{"compound": "CuRu₃Ta₂Ti₂", "space_group": "R3m", "system": "neutral Ti monovacancy (next to 3 Cu and 5 Ru), 32-atom cell, from the pure elements", "method": "r2SCAN+D3(BJ)-ATM", "remark": "doubtful", "energy of formation [eV]": 2.30}
{"compound": "CeCl₆Cs₂(1 1 1) slab", "space_group": "Fm-3m", "system": "18.3 Å film", "method": "r2SCAN+D4", "CBM depth below vacuum [eV]": 5.28}
{"compound": "Pb₇S₅SeTe", "space_group": "Imm2", "system": "neutral S monovacancy (site 3 of 5), 28-atom cell, from the pure elements", "method": "GGA-PBEsol", "energy of formation [eV]": 2.08}
{"compound": "CaNi4Sn6", "space_group": "I-42m", "system": "(001) surface, 14.0 Å film", "method": "r2SCAN+rVV10", "γ_surf [J/m^2]": 0.66}